Calculated properties

With GGA-PBEsol, we obtain for Cd4CuO5 [R3m, No. 160] (external pressure of 8 GPa) a mean density of states in a window of roughly ±0.2 eV centred on E_F of 0.350 states/eV per atom, a spin polarisation of the electronic states near the Fermi level of -44.11 % and a maximum site-projected spin moment of 0.342 Bohr magnetons.
Calculations on GeSn3 [I-42d, No. 122] with rVV10 yield a mean density of states in a window of roughly ±0.2 eV centred on E_F of 0.511 states/eV per atom.
Calculations on Ir2Ni [P-3m1] (+0.75% biaxial strain in the (11-20) plane) with HSE06 hybrid DFT yield a mean density of states in a window of roughly ±0.2 eV centred on E_F of 0.725 states/eV per atom, an average electron speed at the Fermi level of 6.208 10⁵ m/s, a strain energy E_s of 3.202 meV per atom and a direction-averaged in-plane stress σ_ip (positive for tension) of 5.087 GPa.
Calculations on CdIrRh6 [P4/mmm, No. 123] with GGA-PBEsol (remark: doubtful: the average over energy may be far from the value at the Fermi level itself, and can even change the other way) yield a mean density of states in a window of roughly ±0.2 eV centred on E_F of 1.058 states/eV per atom.
In the lab, MnS2 (pyrite, Pa-3) shows an ordered moment of 5 μB (for Mn). Calculations on MnS2 [P63mc] with DFT-LDA yield a mean density of states in a window of roughly ±0.2 eV centred on E_F of 0.690 states/eV per atom, a spin polarisation of the electronic states near the Fermi level of -17.80 %, a maximum site-projected spin moment of 2.178 Bohr magnetons, a MAE per atom (> 0 for easy axis) of -0.092 meV per atom, a magnetocrystalline anisotropy constant K (K > 0 for an easy axis) of -0.961 MJ/m³ and an orbital contribution to the magnetic moment of the most magnetic element of -0.002 Bohr magnetons.
With WC, we obtain for Ga3Y [Pm-3m, No. 221] a mean density of states in a window of roughly ±0.2 eV centred on E_F of 0.411 states/eV per atom and an average electron speed at the Fermi level of 7.579 10⁵ m/s.
Calculations on AgAu5P [P4/mmm] (on the lattice of MgAu5P) with r2SCAN meta-GGA yield a mean density of states in a window of roughly ±0.2 eV centred on E_F of 0.328 states/eV per atom.
Calculations on CaFePtSi2 [I-4m2, No. 119] with DFT-LDA yield a mean density of states in a window of roughly ±0.2 eV centred on E_F of 0.427 states/eV per atom.